DFT results

Ge at the Σ3 (111)[1-10] symmetric tilt grain boundary in bcc Mo, most stable site, one solute atom per 0.69 nm² by r2SCAN -> distance from the Ge solute to the nearest Mo atom 2.46 Å, Bader charge of solute Ge -0.75 e, Voronoi volume VV of solute Ge 15.2 Å3